Simulation summary

With DFT (r2SCAN), we obtain for Zn substituting for Ga in ordered Ga0.75Al0.25P (#215) (ordered phase of the alloy) a r_min(Zn–P), charge state q = -1 of 2.36 Å and a Δr(Zn) from the lattice site, q = -1 of 0.01 Å.